{"compound": "Mg1 O5 Zr2", "space_group": "Cmcm", "method": "HSE06", "ΔE_f [eV/atom]": -3.4}
{"compound": "O2 Si1 Sn1 Sr6", "space_group": "Fm-3m", "method": "r²SCAN", "volume per atom [Å³/atom]": 27}